Ba3SrRh2H10 (Pmm2) was studied in DFT-r2SCAN (remark: doubtful), where its hole mass (harmonic mean over directions) equals 4.019 m_e. Within TASK, TlCs₂As (P2₁/m) (remark: doubtful) is found to have a hole mass (harmonic mean over directions) of 0.918 m_e. Within TASK, a freestanding sheet of HfSeH₂ (R3̄m) (3 layers) is found to have a hole mass (harmonic mean over directions) of 0.433 m_e. Within DFT-PBEsol, TiIn₂F₆ (C2/m) is found to have a hole mass (harmonic mean over directions) of 0.686 m_e, a shear modulus (Hill average) of 6.99 GPa, a Young's modulus (Hill average) of 18.26 GPa, a Poisson's ratio (Hill average) of 0.306 and a longitudinal speed of sound in a polycrystal of 2.453 km/s. Within TPSS, AgScFr₂Cl₆ (Fm3̄m) is found to have a hole mass (harmonic mean over directions) of 0.983 m_e. Within r2SCAN+D3(BJ), Sn₂ZrHf₂S₁₀ (Cm) is found to have a hole mass (harmonic mean over directions) of 0.836 m_e. Within DFT-HSE06, RbGaSbH (P3m1) (remark: doubtful) is found to have a hole mass (harmonic mean over directions) of 0.150 m_e. HfCu₂S₃ (P2₁/m) was studied in MS2, where its hole mass (harmonic mean over directions) equals 0.558 m_e. BiMgS₂Br (C2/m) was studied in rMS-RPBEl, where its hole mass (harmonic mean over directions) equals 1.596 m_e. CoRhAs2S2 (P21) was studied in DFT-r2SCAN (remark: doubtful), where its hole mass (harmonic mean over directions) equals 0.491 m_e. Within MN12-L, ordered Rb₀.₅K₀.₅CuH₂ (F4̄3m) is found to have a hole mass (harmonic mean over directions) of 0.754 m_e. Within AK13, Zn2Ga2N2SO (Pm) is found to have a hole mass (harmonic mean over directions) of 0.610 m_e. A freestanding sheet of TiP₂O₆F₂ (P3̄m1) (2 layers) was studied in DFT (LDA), where its hole mass (harmonic mean over directions) equals 1.241 m_e. Rb₂GeClBr₃ (Immm) was studied in DFT-HSE06, where its hole mass (harmonic mean over directions) equals 0.194 m_e. Within vdW-DF, ordered In₀.₄Al₀.₆P₀.₄As₀.₆ (C2) is found to have a hole mass (harmonic mean over directions) of 0.246 m_e. SnRaLiNaSe₄ (I4̄) was studied in DFT-PBEsol, where its hole mass (harmonic mean over directions) equals 1.176 m_e, its shear modulus (Hill average) equals 14.83 GPa, its Young's modulus (Hill average) equals 38.42 GPa, its highest zone-centre vibration of the computed cell equals 341.3 cm⁻¹, its energy of mixing from Li2RaSnSe4 and Na2RaSnSe4 in the I-42m structure equals -10.19 meV/atom and its Poisson's ratio (Hill average) equals 0.295.